[HSE06 hybrid DFT] orthorhombic LiInHfO4 (No. 74): calculated least direct gap = 4.75 eV
[r2SCAN meta-GGA] hexagonal LaI3 (No. 174): density = 4.25 g/cm³, cohesive energy = 3.68 eV/atom; vs experiment: LaI3 (Cmcm): density 5.63 g/cm³, cohesive energy 3.67 eV per atom (heats of formation)
[r2SCAN meta-GGA] trigonal Pd6In5 (No. 156): volume = 18 Å³ per atom
[r2SCAN+U] tetragonal Rb2MoF6 (No. 139): volume = 18 Å³ per atom